{"compound": "Ti2Te", "space_group": "I4/mmm, No. 139", "system": "neutral Te vacancy (V_Te), 27-atom cell", "method": "hybrid DFT (HSE06)", "density of states within about 0.4 eV of the Fermi level [states/eV per atom]": 0.725}
{"compound": "Sc5Ge3", "space_group": "P6_3/mcm, No. 193", "system": "Mo atom occupying a Sc lattice site (Mo_Sc) (8-fold site), 1 in 20", "method": "DFT (r2SCAN)", "density of states within about 0.4 eV of the Fermi level [states/eV per atom]": 0.579}